Computed values

Crystal  Space group  Method  Result
VO  P63/mmc  HSE06  site magnetic moment (max.) 2.10 Bohr magnetons; volume magnetization μ0M 0.00 T; energy gain of the FM state over the most stable alternative spin configuration -641 meV per magnetic atom
RbTiCl3  No. 194  r²SCAN+rVV10  site magnetic moment (max.) 1.34 Bohr magnetons; volume magnetization μ0M 0.00 T